{"formula": "Sn single atom on freestanding graphene with a one-hexagon pore whose 6 edge atoms are singly passivated by F", "xc": "r2SCAN+rVV10", "remark": "this method missed its lab check; the highest hop lies on one face, not in the crossing", "energy relative to the free atom (at the transition state for passing through) [eV]": 0.07, "energy relative to bulk Sn (at the transition state for passing through) [eV]": 3.46, "energy relative to an adatom on the pristine sheet (at the transition state for passing through) [eV]": 0.54}